DFT results

Within r2SCAN+SOC, SrPd2As2P2 (Immm) (remark: doubtful: the cell and its end members may not have kept one structure) is found to have a ΔE_mix vs. I4/mmm SrPd2P4 and I4/mmm SrPd2As4 of 27.54 meV atom⁻¹.